Computed values

Task: estimate the BEEF-vdW on rescaled rev-vdW-DF2 geometries result for As_Si in TaSi<sub>2</sub>(10-12) (Si termination, depth 0.4 Å) (remark: the same calculation in rev-vdW-DF2 missed its lab check on pure metals).
Answer: substitution energy (As taken from gaseous AsH3 minus 3/2 H2, Si returned to solid Si) -1.50 eV and segregation energy (from the like site 4.2 Å deep, negative if this site is favored) -1.37 eV

Task: estimate the RPBE on rescaled rev-vdW-DF2 geometries result for Ge_Mo in MoSi<sub>2</sub>(112) (tetragonal, Si-terminated, site depth 3.1 Å) (remark: the same calculation in rev-vdW-DF2 missed its lab check on pure metals).
Answer: substitution energy (Ge taken from solid Ge, Mo returned to solid Mo) 3.80 eV and segregation energy (from the like site 5.0 Å deep, negative if this site is favored) -0.63 eV

Q: What does BEEF-vdW on rescaled rev-vdW-DF2 geometries give for a single Pt dopant replacing a host atom 4.6 Å under the W(100) surface (remark: the same calculation in rev-vdW-DF2 missed its lab check on pure metals)?
A: The substitution energy (Pt taken from solid Pt, W returned to solid W) is 0.86 eV.

Q: What does rev-vdW-DF2 give for P-substituted Ti(0001) (one host atom replaced in the top layer) (remark: this method missed its lab check on pure metals; magnetic, but relaxed without spin)?
A: The substitution energy (P taken from gaseous PH3 minus 3/2 H2, Ti returned to solid Ti) is -3.19 eV and the segregation energy (from the like site 4.5 Å deep, negative if this site is favored) is -0.75 eV.